{"formula": "Mg₃UN₄", "sg": "I4/mmm", "xc": "r2SCAN with the gap of HSE06, with independent particles", "film k at 365 nm": 0.06, "365 nm refractive index (RI) of the film": 3.04}
{"formula": "ZrSn₂O₆", "sg": "P3̄1m", "xc": "r²SCAN", "V/N [Å^3/atom]": 12.2}
{"formula": "AlSiCN", "sg": "P3m1", "case": "(112̄0) surface", "xc": "r²SCAN", "IP [eV]": 5.35}
{"formula": "In₄AsP₃", "sg": "Amm2", "xc": "B3LYP", "ΔE_f [eV per atom]": -0.38}
{"formula": "CaPtO₃", "sg": "Cmcm", "xc": "PBE0", "ε_∞": 5.50, "minimum optical phonon frequency at q = 0 [1/cm]": 109, "highest Γ-point phonon frequency including LO–TO splitting [1/cm]": 733}
{"formula": "LiBaSb", "sg": "P63/mmc", "case": "temperature: 300, mass of: Sb, mass: 31.0", "xc": "Boltzmann equation in r2SCAN, with Sb's mass set to 31", "orientation-averaged phonon thermal conductivity at 300 K from the Boltzmann transport equation using r²SCAN and a modified mass for one element [W/(m·K)]": 3.74, "maximum directional κ_L at 300 K from the r2SCAN phonon Boltzmann transport equation with one element's mass modified [W/(m·K)]": 4.07, "r2SCAN BTE phonon thermal conductivity κ_ph in the direction of poorest heat conduction at 300 K, with one element assigned a different mass [W/(m·K)]": 3.07, "lattice thermal conductivity anisotropy κ_max/κ_min at 300 K with one element's mass changed (BTE, r2SCAN)": 1.32, "r2SCAN BTE isotope-pure κ_ph at T = 300 K, averaged over directions, with one element assigned a different mass [W/(m·K)]": 3.80, "mean relative phonon linewidth at 300 K (BTE, r2SCAN, one element's mass changed) [%]": 2.27}
{"formula": "Fe2V4O13", "sg": "P21/c", "xc": "HSE06, on the structure from r2SCAN+U", "ε_∞": 4.04}
{"formula": "C15 Laves phase BaPt₂", "xc": "r²SCAN", "ΔE_f [eV per atom]": -0.86}